Crystal	Symmetry	Case	Method	Remark	Result
Ga₅InAs₃Sb₃	No. 1	substitutional Zn impurity at the Ga site (site 4 of 5), site fraction 1/20	r2SCAN	doubtful	energy of substitution 0.46 eV
AlAg₃	No. 12	(100) slab, 6.0 Å slab	HSE06	-	theoretical VBM–CBM gap 0.00 eV